Simulation summary

GaAl₄P₄As in #160, sheared by +3.6% between the [0001] and [112̄0] axes | PBEsol | electron effective mass 0.33 mₑ
CoRh₃Sb₄S₄ in #146 | r2SCAN (remark: doubtful) | electron effective mass 2.13 mₑ
LiBaYICl₅ in #1 | SCAN | electron effective mass 1.96 mₑ
HgB₂C₈N₈ in #164, at p = 1.5 GPa | HSE06+D3 | electron effective mass 1.18 mₑ
RbAgCdS₂ in #13 | r2SCAN | electron effective mass 0.37 mₑ
Ne in #229, at p = 2 GPa | HSE06+D3 | electron effective mass 0.73 mₑ [measured: Ne (solid, Fm-3m) at ambient pressure: electron mass 0.5 m_e (from Wannier series of CH3I impurity, impurity exciton spectra)]
Ba₂ZrTiN₄ in #99 | r2SCAN+rVV10 | electron effective mass 0.33 mₑ
corundum-type In2O3 in R-3c, -3% uniaxial strain along [1-100] | r2SCAN | electron effective mass 0.19 mₑ [measured: unstrained In2O3 (Ia-3): electron mass 0.3 m_e (crystalline)]
Mg₆TiSe₈ in #225 | PBEsol+U | electron effective mass 1.54 mₑ
In₅AlP₅Sb in #25 | r2SCAN | electron effective mass 0.08 mₑ
Cd₃MgS₂Te₂ in #25, +1.6% (100) biaxial strain, out-of-plane dimension fixed | PBEsol | electron effective mass 0.10 mₑ
C₄H₁₂Si in #62, at p = 6 GPa | LDA | electron effective mass 0.62 mₑ
Ti₃PtS₈ in #164, using the Hf₃PtS₈ cell parameters | r2SCAN+D3(BJ) | electron effective mass 1.11 mₑ
ThRhAs in #216, using the ThRhSb cell parameters | TASK | electron effective mass 0.07 mₑ
CsNaMnH6 in F-43m | rSCAN | electron effective mass 2.62 mₑ
Au₂SiSe₃ in #36 | MVS | electron effective mass 0.43 mₑ